## YCu3S3 [P-31m]
DFT (r2SCAN) results
root-mean-square displacement of Y along one axis at 298 K: 0.083 Å
root-mean-square displacement of Cu along one axis at 298 K: 0.122 Å
root-mean-square displacement of S along one axis at 298 K: 0.088 Å

## Rb2SrP2O6 [C2/m]
DFT (r2SCAN) results
root-mean-square displacement of Rb along one axis at 0 K: 0.052 Å
root-mean-square displacement of Sr along one axis at 0 K: 0.039 Å
root-mean-square displacement of P along one axis at 0 K: 0.043 Å
root-mean-square displacement of O along one axis at 0 K: 0.067 Å

## monoclinic ordered Ga0.125Al0.875N [Cm], valence-band holes
HSE06 with spin–orbit coupling results
peak relaxation-time-normalized power factor at room temperature: 8.5 ×10¹⁰ W/(m K² s)
peak relaxation-time-normalized power factor at 600 K: 31 ×10¹⁰ W/(m K² s)
peak relaxation-time-normalized power factor at 900 K: 53 ×10¹⁰ W/(m K² s)

## Er2V2O7 [Fd-3m]
hybrid DFT (HSE06) results
optical permittivity ε_opt: 5.50
refractive index: 2.35
birefringence magnitude: 0.000
normal-incidence reflectance below the band gap: 0.162
electronic polarizability volume: 17.6 Å³ per formula unit

## alpha-Co2P2O7 [P21/c]
r2SCAN+U results
maximum phonon wavenumber: 1235 cm^-1
ωLO,max at Γ: 1233 cm^-1
arithmetic mean of the phonon frequencies: 487 cm^-1
Debye temperature ΘD based on the mean phonon frequency ⟨ω⟩: 934 K
largest gap in the vibrational density of states (VDOS): 189 cm^-1
E_ZPE: 90.6 meV per atom

## hexagonal PrLiGe [P-62m]
r2SCAN with spin–orbit coupling results
remark: The undoped crystal's own electrons and holes change the coefficient by 10 μV/K or more up to 10²⁰ per cm³ at 300 K, up to 10²⁰ at 600 K and up to 10²¹ at 900 K, and the second set's often at heavier doping and lower temperature too. Those values, of which some even have their sign reversed, hang on the overlap, and on giving electrons and holes the same relaxation time. r2SCAN can close a real gap. In the DFT code and without spin-orbit coupling, HSE06 gives these bands no gap
Seebeck coefficient Sa of the undoped material at room temperature: -18 μV K⁻¹
Seebeck coefficient Sa of the undoped material at 600 K: -16 μV K⁻¹
Seebeck coefficient Sa of the undoped material at 900 K: -4 μV K⁻¹
Seebeck coefficient Sc of the undoped material at room temperature: -56 μV K⁻¹
Seebeck coefficient Sc of the undoped material at 600 K: -47 μV K⁻¹
Seebeck coefficient Sc of the undoped material at 900 K: -37 μV K⁻¹

## cubic ZnNiSb [F-43m]
PBEsol with spin–orbit coupling results
unscreened plasma frequency: 6.6 eV
vF,rms: 0.86 ×10⁶ m/s
total DOS at the Fermi level (both spins): 0.37 per eV per atom
dimensionless electron–phonon coupling (EPC) strength λ: 0.31
electron-phonon coupling parameter for transport: 0.30
energy below which phonons contribute 50% of the transport coupling constant λtr: 16 meV

## orthorhombic InOCl [Pmmn], electron transport
r2SCAN with spin–orbit coupling results
Seebeck coefficient (1e+18 cm⁻³ doping, 900 K): -505 μV K⁻¹
Seebeck coefficient (1e+19 cm⁻³ doping, 900 K): -309 μV K⁻¹
Seebeck coefficient (1e+20 cm⁻³ doping, 900 K): -134 μV K⁻¹

## K2Cd2O3 [P21/c]
DFT (r2SCAN) results
average on-site harmonic force constant for potassium: 44 N/m
average on-site harmonic force constant for cadmium: 151 N/m
average on-site harmonic force constant for oxygen: 119 N/m

## tetragonal Ca2Ba2Sb2O [I4/mmm], valence-band holes
HSE06 with spin–orbit coupling results
peak relaxation-time-normalized power factor at room temperature: 3.9 ×10¹⁰ W/(m K² s)
peak relaxation-time-normalized power factor at 600 K: 9.1 ×10¹⁰ W/(m K² s)
peak relaxation-time-normalized power factor at 900 K: 15 ×10¹⁰ W/(m K² s)

## hexagonal MoCrSe4 [P-6m2], temperature: 300 K
r2SCAN+rVV10 results
median mean free path Λ of thermal energy carriers: 100 nm
median speed of heat-carrying phonons: 2.7 km s⁻¹
median τph (heat carriers): 27 ps

## tetragonal GaAgSiS4 [I-4]
DFT (r2SCAN) results
powder d_eff: 16.5 pm/V
d_max for E(2ω) ∥ E(ω): 22.5 pm/V
Miller's delta: 0.186 pm/V

## tetragonal In2BiTe4 [P4/nnc]
r2SCAN+rVV10 results
mean vibrational wavenumber of the Bi sublattice: 68 cm^-1
mean vibrational wavenumber of the In sublattice: 114 cm^-1
mean vibrational wavenumber of the Te sublattice: 96 cm^-1

## orthorhombic Au2Se3O10 [Cmc2_1]
r2SCAN+rVV10 results
E_nonpolar − E_polar: 289 meV per atom

## stillwellite-type BaBPO5
DFT (r2SCAN) results
formation energy relative to the convex hull: 0.0 meV per atom
atomization energy per atom: 6.13 eV/atom
crystallographic density Dx: 4.18 g/cm³

## Ag2CuMnO4 [P2/m], at 300 K
r2SCAN+U results
κ-weighted median phonon group velocity for transport along the least conductive direction: 1.8 km s⁻¹
median relaxation time of heat-carrying phonons along the lowest-κ direction: 7.8 ps

## rutile SnO2, temperature: 300 K
DFT (r2SCAN) results
phonon frequency at which cumulative κ_lat reaches 50% of the total: 104 cm^-1
phonon frequency at which cumulative κ_lat reaches 90% of the total: 231 cm^-1

## hexagonal KSrCO3F [P-6m2], electron transport
HSE06 with spin–orbit coupling results
Seebeck coefficient (1e+18 cm⁻³ doping, 600 K): -520 μV K⁻¹
Seebeck coefficient (1e+19 cm⁻³ doping, 600 K): -324 μV K⁻¹
Seebeck coefficient (1e+20 cm⁻³ doping, 600 K): -143 μV K⁻¹

## triclinic Ti11Ba4O26 [P1]
DFT (r2SCAN) results
remark: signs depend on the cell's orientation
electro-optic coefficient r61: -6.57 pm/V
electro-optic coefficient r23: -5.77 pm/V
electro-optic coefficient r33: -4.43 pm/V
electro-optic coefficient r13: -3.92 pm/V
electro-optic coefficient r11: 3.79 pm/V
electro-optic coefficient r21: 3.66 pm/V

## trigonal InCoTeO6 [P312]
r2SCAN+U results
rms thermal displacement of Co atoms parallel to c at 298 K: 0.059 Å
rms vibrational amplitude of cobalt in a direction perpendicular to c at 298 K: 0.049 Å
rms thermal displacement of In atoms parallel to c at 298 K: 0.058 Å
rms vibrational amplitude of indium in a direction perpendicular to c at 298 K: 0.062 Å
rms thermal displacement of Te atoms parallel to c at 298 K: 0.056 Å
rms vibrational amplitude of tellurium in a direction perpendicular to c at 298 K: 0.048 Å

## NaGdO2 [I41/amd]
DFT (r2SCAN) results
average on-site harmonic force constant for sodium: 69 N/m
average on-site harmonic force constant for gadolinium: 229 N/m
average on-site harmonic force constant for oxygen: 131 N/m

## Ni3V2O8 [Cmce]
r2SCAN+U results
ΔHf: -1.90 eV/atom

## tetragonal Nb3Si2 [P4/mbm]
DFT (r2SCAN) results
room-temperature resistivity: 45.0 micro-ohm cm

## tetragonal Mg12Sr [I4/mmm]
DFT (r2SCAN) results
unscreened plasma frequency: 4.4 eV
vF,rms: 0.71 ×10⁶ m/s
electron–phonon coupling-weighted log-average phonon energy ħω_log: 18 meV
ħω̄_2: 21 meV
EPC constant λ × second moment of the phonon energy ⟨ω²⟩: 100 meV²
phonon energy ħω where cumulative λ(ω) reaches λ/2: 19 meV

## NaCaIrH6 [F-43m], electrons
r2SCAN with spin–orbit coupling results
Seebeck coefficient (1e+18 cm⁻³ doping, 600 K): -599 μV K⁻¹
Seebeck coefficient (1e+19 cm⁻³ doping, 600 K): -401 μV K⁻¹
Seebeck coefficient (1e+20 cm⁻³ doping, 600 K): -211 μV K⁻¹
Seebeck coefficient (1e+21 cm⁻³ doping, 600 K): -68 μV K⁻¹

## Ca4BiNTe [Cmcm]
r2SCAN+rVV10 results
rms displacement of Ca along the a axis at 298 K: 0.100 Å
square root of the b-axis mean-square displacement of Ca at 298 K: 0.099 Å
rms thermal displacement of Ca atoms parallel to c at 298 K: 0.101 Å
rms displacement of Bi along the a axis at 298 K: 0.094 Å
square root of the b-axis mean-square displacement of Bi at 298 K: 0.087 Å
rms thermal displacement of Bi atoms parallel to c at 298 K: 0.094 Å

## CsCrV2O7 [P2/c]
r2SCAN+U results
root-mean-square displacement of Cs along one axis at 0 K: 0.045 Å
root-mean-square displacement of Cr along one axis at 0 K: 0.037 Å
root-mean-square displacement of V along one axis at 0 K: 0.039 Å
root-mean-square displacement of O along one axis at 0 K: 0.057 Å

## olivine ScLiGeO4
DFT (r2SCAN) results
vibrational Helmholtz free energy at 50 K: 71 meV per atom
vibrational Helmholtz free energy at 100 K: 70 meV per atom
vibrational Helmholtz free energy at 200 K: 62 meV per atom
vibrational Helmholtz free energy at 298 K: 48 meV per atom
vibrational Helmholtz free energy at 600 K: -33 meV per atom
vibrational Helmholtz free energy at 1000 K: -194 meV per atom

## tetragonal spinel Zn2GeO4, electron transport
HSE06 with spin–orbit coupling results
Seebeck coefficient (1e+18 cm⁻³ doping, 900 K): -473 μV K⁻¹
Seebeck coefficient (1e+19 cm⁻³ doping, 900 K): -278 μV K⁻¹
Seebeck coefficient (1e+20 cm⁻³ doping, 900 K): -111 μV K⁻¹

## SeS [P1], holes
r2SCAN with spin–orbit coupling results
Seebeck coefficient (1e+18 cm⁻³ doping, 900 K): 716 μV K⁻¹
Seebeck coefficient (1e+19 cm⁻³ doping, 900 K): 518 μV K⁻¹
Seebeck coefficient (1e+20 cm⁻³ doping, 900 K): 321 μV K⁻¹
Seebeck coefficient (1e+21 cm⁻³ doping, 900 K): 134 μV K⁻¹

## orthorhombic LaOSe [Cmce]
r2SCAN with spin–orbit coupling results
remark: The undoped crystal's own electrons and holes change the coefficient by 10 μV/K or more up to 10¹⁹ per cm³ at 900 K, and the second set's often at heavier doping and lower temperature too. Those values hang on the gap, and on giving electrons and holes the same relaxation time. r2SCAN usually makes a gap too narrow. HSE06 gives these bands a gap of 1.38 eV
undoped conductivity σ along lattice vector a divided by scattering time τ at 600 K: 6e-05 ×10¹⁸ per Ω m s
undoped conductivity σ along lattice vector a divided by scattering time τ at 900 K: 0.0014 ×10¹⁸ per Ω m s
intrinsic σ/τ along b at 600 K: 0.0060 ×10¹⁸ per Ω m s
intrinsic σ/τ along b at 900 K: 0.18 ×10¹⁸ per Ω m s
undoped electrical conductivity over relaxation time along the c axis at 600 K: 0.0061 ×10¹⁸ per Ω m s
undoped electrical conductivity over relaxation time along the c axis at 900 K: 0.18 ×10¹⁸ per Ω m s

## orthorhombic CaAlO4B [Ccc2]
DFT (r2SCAN) results
remark: signs depend on the cell's orientation
NLO coefficient d33: -0.58 pm/V
NLO coefficient d31: 0.40 pm/V
NLO coefficient d32: 0.25 pm/V